## rhombohedral Fe3Co5C (space group R3m)
r2SCAN meta-GGA results
mass per unit volume: 8.20 g cm⁻³
E_coh: 4.89 eV per atom
N(E_F): 0.701 per eV per atom

## Na2Rh3PdB4 (space group C2)
r2SCAN meta-GGA results
mass per unit volume: 5.95 g cm⁻³
formation energy with respect to competing phases: 28 meV/atom
E_coh: 5.03 eV per atom
N(E_F): 0.19 per eV per atom

## hexagonal AgF3 (space group P6322)
r2SCAN meta-GGA results
mass per unit volume: 5.06 g cm⁻³

## hexagonal ThIr3B2 (space group P6/mmm)
DFT (PBEsol) results
mass per unit volume: 16.79 g cm⁻³
N(E_F): 0.37 per eV per atom

## rhombohedral NiMnO3 (space group R3c)
r2SCAN+U results
mass per unit volume: 5.72 g cm⁻³
formation energy with respect to competing phases: 72 meV/atom

## monoclinic Cu2Cr2O7Cl2 (space group C2)
r2SCAN meta-GGA results
mass per unit volume: 3.21 g cm⁻³
formation energy with respect to competing phases: 28 meV/atom
E_coh: 4.19 eV per atom

## Ca2CrOsO6 (space group P21/m)
r2SCAN meta-GGA results
mass per unit volume: 6.24 g cm⁻³
formation energy with respect to competing phases: 26 meV/atom
E_coh: 5.69 eV per atom

## tetragonal CuO (space group P42/mmc)
r2SCAN meta-GGA results
mass per unit volume: 6.14 g cm⁻³
formation energy with respect to competing phases: 9 meV/atom
E_coh: 4.13 eV per atom
measured: CuO (C2/c): cohesive energy = 741 kJ/mol (heats of formation); CuO (monoclinic, C2/c): density = 6.45 g/cm³ (293 K)

## γ-Co2SiO4
r2SCAN+rVV10 results
mass per unit volume: 5.32 g cm⁻³
E_coh: 5.67 eV per atom
measured: density = 5.173 g/cm³ (γ (spinel), 296 K, X-ray diffraction)

## Na2CrSe2 (space group Cmcm)
DFT (PBE) results
mass per unit volume: 3.50 g cm⁻³
formation energy with respect to competing phases: 121 meV/atom
E_coh: 3.04 eV per atom

## orthorhombic CsAgCl2
r2SCAN meta-GGA results
mass per unit volume: 4.30 g cm⁻³
formation energy with respect to competing phases: -4 meV/atom
E_coh: 3.01 eV per atom

## CsAg2Bi (space group I41/amd)
DFT (PBEsol) results
mass per unit volume: 5.90 g cm⁻³
N(E_F): 0.04 per eV per atom

## orthorhombic Li2BaAs (space group Pmmn)
r2SCAN+rVV10 results
mass per unit volume: 3.89 g cm⁻³
E_coh: 2.93 eV per atom

## triclinic Ag2Nb4O11 (space group P-1)
r2SCAN meta-GGA results
mass per unit volume: 5.59 g cm⁻³
E_coh: 6.07 eV per atom

## orthorhombic N3Cl (space group Cmc21)
r2SCAN+D4 results
mass per unit volume: 1.71 g cm⁻³
formation energy with respect to competing phases: 804 meV/atom

## monoclinic CaMn4O8 (space group C2/m)
r2SCAN+U results
mass per unit volume: 3.80 g cm⁻³